DFT results

PBEsol ΔSCF on r2SCAN+rVV10 geometries predicts that a surface Zn atom (bonded to 3 O, and to N of the adsorbate; 0.2 Å above the adsorbate-free surface's top heavy atom) beside the adsorbed product of the step Hf(NMe2)3* → Hf(NMe2)2* + NMe2* (earlier: Hf(NMe2)4 dissociates at its bond to NMe2) on bare wurtzite ZnO(10-10) surface (coverage 0.75 × 10¹⁴ cm⁻²) (remark: its lab check passed, but had no case like this; the product may have lower forms) has a Zn 2p3/2 core-level shift with respect to the substrate line of 0.77 eV.
r2SCAN+rVV10 + transition-state theory with a kT/h prefactor gives O vacancy near the amorphous HfO2/amorphous Al2O3 interface (5.0 Å into the amorphous Al2O3 from interface 1, total charge 0, reaction: the O vacancy + H2 → 2 H on its cations) (remark: one path at one site in one model; may include a change elsewhere in the stack; not checked against measurements) a log10 kf (kf in s⁻¹, ZPE-corrected) at 125 °C of 7.2, a log10 kf (kf in s⁻¹, ZPE-corrected) at 400 °C of 9.8, a log10 k_−1 (k_−1 in s⁻¹, reverse step, ZPE-corrected) at 125 °C of -30.9 and a log10 k_−1 (k_−1 in s⁻¹, reverse step, ZPE-corrected) at 400 °C of -12.8.